DFT results

Task: estimate the an optimally tuned hybrid (PBE-based) result for La₂BeSiO₆ [#225].
Answer: tuned share of exact exchange at short range 27.2 % and spread of the Wannier function that it's tuned on 1.34 Å²

Task: estimate the an optimally tuned hybrid (PBE-based) result for Cs₄ZnSb₂ [#166].
Answer: tuned share of exact exchange at short range 26.9 % and spread of the Wannier function that it's tuned on 5.21 Å²

Task: estimate the an optimally tuned hybrid (PBE-based) result for Pb₃O₂Br₂ [#62].
Answer: tuned share of exact exchange at short range 40.4 % and spread of the Wannier function that it's tuned on 2.30 Å²

Task: estimate the an optimally tuned hybrid (PBE-based) result for TlBaMg3V3O12 [C2/c].
Answer: tuned share of exact exchange at short range 22.7 % and spread of the Wannier function that it's tuned on 1.23 Å²

Q: What does an optimally tuned hybrid (PBE-based) give for ZnAl₂SnN₄ [#111]?
A: The tuned share of exact exchange at short range is 23.1 % and the spread of the Wannier function that it's tuned on is 1.49 Å².

Task: estimate the an optimally tuned hybrid (PBE-based) result for NaCaWReO₈ [#82].
Answer: tuned share of exact exchange at short range 24.8 % and spread of the Wannier function that it's tuned on 2.32 Å²

Q: What does an optimally tuned hybrid (PBE-based) give for PbYBiZrO₆ [#7]?
A: The tuned share of exact exchange at short range is 19.9 % and the spread of the Wannier function that it's tuned on is 1.20 Å².

Q: What does an optimally tuned hybrid (PBE-based) give for ThTeSe2 [P21/m]?
A: The tuned share of exact exchange at short range is 32.4 % and the spread of the Wannier function that it's tuned on is 3.24 Å².

Q: What does an optimally tuned hybrid (PBE-based) give for double perovskite Ba₂ScTaO₆ [#225]?
A: The tuned share of exact exchange at short range is 24.4 % and the spread of the Wannier function that it's tuned on is 1.46 Å².

Task: estimate the an optimally tuned hybrid (PBE-based) result for ordered In₀.₂₅Ga₀.₇₅N [#186].
Answer: tuned share of exact exchange at short range 20.0 % and spread of the Wannier function that it's tuned on 2.01 Å²

Q: What does an optimally tuned hybrid (PBE-based) give for γ-germanium telluride [#62]?
A: The tuned share of exact exchange at short range is 21.9 % and the spread of the Wannier function that it's tuned on is 4.20 Å².

Q: What does an optimally tuned hybrid (PBE-based) give for CuAu-ordered Ga₀.₅Al₀.₅N?
A: The tuned share of exact exchange at short range is 25.7 % and the spread of the Wannier function that it's tuned on is 1.39 Å².

Q: What does an optimally tuned hybrid (PBE-based) give for CaSbS₂F [#29]?
A: The tuned share of exact exchange at short range is 34.7 % and the spread of the Wannier function that it's tuned on is 2.07 Å².

Task: estimate the an optimally tuned hybrid (PBE-based) result for CsSrAsO₃ [#198].
Answer: tuned share of exact exchange at short range 36.2 % and spread of the Wannier function that it's tuned on 3.78 Å²

Q: What does an optimally tuned hybrid (PBE-based) give for Li₃PbBi₃ZnCl₁₆ [#3]?
A: The tuned share of exact exchange at short range is 39.1 % and the spread of the Wannier function that it's tuned on is 1.36 Å².

Q: What does an optimally tuned hybrid (PBE-based) give for Cu12Ti5O16 [I23]?
A: The tuned share of exact exchange at short range is 31.1 % and the spread of the Wannier function that it's tuned on is 1.89 Å².

Task: estimate the an optimally tuned hybrid (PBE-based) result for CsW₃Br₃Cl₄ [#146].
Answer: tuned share of exact exchange at short range 11.9 % and spread of the Wannier function that it's tuned on 5.74 Å²

Q: What does an optimally tuned hybrid (PBE-based) give for HgAl₂Te₄ [#7]?
A: The tuned share of exact exchange at short range is 31.6 % and the spread of the Wannier function that it's tuned on is 3.31 Å².

Task: estimate the an optimally tuned hybrid (PBE-based) result for LuYO₂(O₂) [#8].
Answer: tuned share of exact exchange at short range 34.0 % and spread of the Wannier function that it's tuned on 1.97 Å²

Task: estimate the an optimally tuned hybrid (PBE-based) result for ordered In₀.₅Ga₀.₅P [#33].
Answer: tuned share of exact exchange at short range 21.1 % and spread of the Wannier function that it's tuned on 3.89 Å²

Q: What does an optimally tuned hybrid (PBE-based) give for Tl2HgS4 [I-4]?
A: The tuned share of exact exchange at short range is 20.3 % and the spread of the Wannier function that it's tuned on is 2.53 Å².

Q: What does an optimally tuned hybrid (PBE-based) give for Cd₃Zn₂TeSe₄ [#44]?
A: The tuned share of exact exchange at short range is 34.0 % and the spread of the Wannier function that it's tuned on is 3.50 Å².

Q: What does an optimally tuned hybrid (PBE-based) give for ZnAl₂GeN₄ [#121]?
A: The tuned share of exact exchange at short range is 24.1 % and the spread of the Wannier function that it's tuned on is 1.57 Å².

Task: estimate the an optimally tuned hybrid (PBE-based) result for CdSiP₂ (cadmium silicon phosphide) [#122].
Answer: tuned share of exact exchange at short range 22.6 % and spread of the Wannier function that it's tuned on 3.12 Å²